DFT results

## reduced-density amorphous InGaZnO4 (ρ = 4.75 g cm⁻³), In atom (neighbours O at 2.00, 2.06, 2.12 and 2.13 Å; nearest metal In at 3.20 Å; 2.42 Å from the defect) at an O vacancy holding one H (charge 0; as H on metal; the missing O was bonded to 3 In; nearest metals In at 2.2 Å, In at 2.3 Å, In at 2.4 Å, Zn at 3.2 Å and In at 3.7 Å)
r2SCAN meta-GGA results
remark: a learned potential made the glass; it may ionize in a larger cell; this form is never the stable one in HSE06
s contribution to the local spin moment in the PAW sphere: -0.002 electrons
p-projected spin density integrated over the atomic PAW sphere: -0.005 electrons
on-site d spin population (PAW sphere): 0.003 electrons